DFT results

| Formula | Space group | Case | Method | Remark | Result |
|---|---|---|---|---|---|
| Pd<sub>2</sub>Cd | P6<sub>3</sub>/mmc, No. 194 | - | SCAN+rVV10 | - | calculated band gap 0.00 eV |
| TcPt<sub>3</sub>O<sub>6</sub> | Cmmm, No. 65 | - | PBEsol | - | lowest optical phonon at the zone centre (negative if imaginary) 132.7 cm⁻¹ |
| VCu<sub>8</sub> | I4/mmm, No. 139 | - | r2SCAN | not the ground state | energy of formation 0.08 eV/atom |
| Fe<sub>6</sub>InSb | P4/mmm, No. 123 | (001) biaxial strain, ε = +3.6% | SOGGA11 | - | density of states within about 0.2 eV of the Fermi level 0.867 states/eV per atom; spin polarisation near the Fermi level -26.89 %; largest spin moment on one atom 2.575 μB; energy relative to the unstrained cell 10.01 meV/atom; mean in-plane stress, positive in tension 2.776 GPa |
| BaFePtP2 | F222 | - | r2SCAN | - | longitudinal speed of sound in a polycrystal 4.111 km/s; transverse speed of sound in a polycrystal 2.245 km/s; elastic Debye temperature 273.6 K |
| SiO<sub>2</sub> (silica) | Ia-3d, No. 230 | +1.5% biaxial (111) strain at constant perpendicular cell length | non-SCC DFTB (tight binding) | - | energy relative to the unstrained cell 5.105 meV/atom; mean in-plane stress, positive in tension 3.256 GPa |
| HfNbS<sub>2</sub>Te<sub>2</sub> | P3m1, No. 156 | - | vdW-DF | doubtful: it includes the strain energy of another functional's geometry | energy of formation -1.00 eV/atom |
| TeSe | F-43m, No. 216 | - | AM05 | - | volume 36.9 Å³/atom |
| SrCu<sub>2</sub>O<sub>2</sub> | I4<sub>1</sub>/amd, No. 141 | (100) biaxial strain, ε = +1% | rigid-ion Morse (force field) | - | volume 13.9 Å³/atom |
| Rb<sub>2</sub>CoF<sub>4</sub> | I4/mmm, No. 139 | ferromagnetic (001) planes stacked antiferromagnetically | PBEsol | - | net moment 0.00 μB/atom |
| ZrMoS2Te2 | P-6m2 | on the lattice of TiMoS2Te2 | HSE06 | - | calculated band gap 0.00 eV |
| Ni<sub>3</sub>C (nickel carbide) | P6<sub>3</sub>22, No. 182 | - | OFR2 | - | calculated band gap 0.00 eV |
| Sr<sub>2</sub>OTe | P4/nmm, No. 129 | at a pressure of 8 GPa | HSE06 | - | volume 24.0 Å³/atom |
| PF<sub>3</sub> (phosphorus trifluoride) | Ama2, No. 40 | - | GW (G0W0 from HSE06) | - | calculated band gap 10.60 eV |
| Mg<sub>2</sub>CoZn<sub>3</sub> | R-3m, No. 166 | under +3.6% shear between [11-20] and [1-100] | MACE-MPA-0 (machine-learned potential) | - | energy relative to the unstrained cell 2.529 meV/atom; shear stress 1.456 GPa |
| Re<sub>4</sub>Fe<sub>2</sub>PdNi<sub>3</sub> | P4mm, No. 99 | - | r2SCAN | - | density of states within about 0.2 eV of the Fermi level 0.847 states/eV per atom; spin polarisation near the Fermi level 17.72 %; largest spin moment on one atom 2.680 μB |